{"formula": "InGaZnO4 (amorphous, low density, 5.53 g/cm³)", "case": "O atom (bonded to 2 Ga; to 1 In and 3 Ga without the defect; 2.39 Å from the defect) at an O vacancy (charge 0; the missing O was bonded to 2 In and 2 Ga; nearest metals Ga at 1.7 Å, In at 1.8 Å, In at 2.4 Å, Ga at 2.5 Å and In at 3.3 Å)", "xc": "HSE06 on r²SCAN geometries", "remark": "such values missed their lab check; a learned potential made the glass", "nuclear quadrupole coupling constant C_Q of ¹⁷O [MHz]": 4.16}